formula	method	remark	thermochemical threshold energy at 0 K [eV]
reaction SiF(NH₂)₃(g) + e⁻ → Si(NH₂)₃⁺(g) + F(g) + 2e⁻	CCSD(T)//ωB97X-D3(BJ)	not checked against measurements	12.44
gas-phase dissociative ionization e⁻ + GaH(OMe) → GaH⁺ + OCH3 + 2 e⁻	B2GP-PLYP-D3(BJ)//ωB97X-D3(BJ)	not checked against measurements	10.77
the gas-phase dissociative ionization e⁻ + IrCp(CO)(NMe3) → IrCp(NMe3) + CO⁺ + 2 e⁻	B2GP-PLYP-D3(BJ)//ωB97X-D3(BJ)	not checked against measurements	17.21
dissociative (e,2e) ionization of gas-phase ZrCl₄(C₂H₄) to C₂H₄⁺ and neutral ZrCl₄	ωB97M-V//ωB97X-D3(BJ)	not checked against measurements	10.45